With optB88-vdW//rev-vdW-DF2, we obtain for CCCCC adsorbed on Si-terminated IrSi(011) (axes b < a < c) (remark: the same calculation in rev-vdW-DF2 missed its lab check) a formation energy ΔEf with respect to gaseous CH4 and H2 of 10.22 eV.

Calculations on the band of the Mo-Cl stretch of Cl bonded to Mo (mixed with the skeletal bend at Mo bonded to three Cl and two O; one mode per cell) at the reacting site after the step O-MoCl4* + H2O → O-MoCl3(OH)* + HCl (earlier: MoCl5 binds at O-H and loses Cl as HCl) on Q³ α-cristobalite SiO2(101) surface (4.9 SiOH nm⁻²) (cell covering 1.6 square nanometres) with rev-vdW-DF2 (remark: the product may have lower forms) yield an average interatomic distance in the bonds that stretch of 2.273 Å.

With PBE0-D3(BJ), we obtain for the gas-phase reaction WF5(OtBu) → WF5 + OtBu (remark: not checked against measurements) a bond strength as the dissociation enthalpy at T = 298 K of 385.4 kJ/mol and a ΔS_rxn at 298 K and 1 bar of 195 J/(mol K).

With DFT-r2SCAN, we obtain for F-doped amorphous In-Ga-O (one F_O, In:Ga = 3:1) (charge -1, as a fluoride ion, with two electrons trapped near it, with F bonded to In at 2.24 Å, In at 2.31 Å, In at 2.31 Å, In at 2.40 Å) (remark: a learned potential made the glass; in a larger cell the conduction band may take its electrons) a highest harmonic frequency from a partial Hessian of the defect atoms only of 318 cm⁻¹ and a Bader effective charge of that F of -0.82 e.